Computed values

We ran RPBE on a (3 1 1)-oriented surface of fluorite-type CoSi<sub>2</sub> (9.6 Å thick film) (remark: doubtful: it includes the strain energy of another functional's geometry) and found that its surface energy γ is 1.88 J/m^2.